Calculated properties

At the r²SCAN level, Sr2GeN2 in P42/mbc shows a lattice vibrational free energy at 50 K of 46 meV atom⁻¹, a lattice vibrational free energy at 100 K of 44 meV atom⁻¹, a lattice vibrational free energy at 200 K of 29 meV atom⁻¹, a lattice vibrational free energy at 298 K of 5 meV atom⁻¹, a lattice vibrational free energy at 600 K of -108 meV atom⁻¹ and a lattice vibrational free energy at 1000 K of -316 meV atom⁻¹.
According to r²SCAN, orthorhombic distrontium silicide has an orientationally averaged clamped-ion permittivity of 12.42.
According to r²SCAN+U, B₂GeMnO₆ in R3̄, no. 148 (at a temperature of 300 K) has a κph ∥ a of 15 W/mK, a phonon thermal conductivity along b of 15 W/mK and a c-axis lattice thermal conductivity of 9.4 W/mK.
At the r²SCAN+SOC level, n-type conduction in C₁₂H₁₂F₄O₈Zn in P1̄, no. 2 shows a Seebeck coefficient at 900 K and a carrier concentration of 1e+18 cm⁻³ of -720 uV/K, a Seebeck coefficient at 900 K and a carrier concentration of 1e+19 cm⁻³ of -522 uV/K, a Seebeck coefficient at 900 K and a carrier concentration of 1e+20 cm⁻³ of -322 uV/K and a Seebeck coefficient at 900 K and a carrier concentration of 1e+21 cm⁻³ of -111 uV/K.